DFT results

crystal	space group	system	functional	remark	me* [m_e]
ZnMgO2	C2/m, no. 12	on the lattice of MgMnO2	DFT-r2SCAN	-	0.28
TaBiCs4Cl12	R-3m, no. 166	-	DFT-r2SCAN	doubtful	4.77
ilmenite NaBiO3	R-3	-	optB88-vdW	-	0.33
In4Te2SeS	Pm, no. 6	-	DFT-PBE	-	0.24
ZrSiC2	P63mc	-	DFT-r2SCAN	-	0.25
LiBiOS	P4/nmm, no. 129	-	DFT-r2SCAN	-	0.28
BiMn2CuSe4	Cm, no. 8	-	DFT-PBEsol	-	0.89
PbF2 (lead(II) fluoride)	P41212, no. 92	-	DFT-PBEsol	-	0.74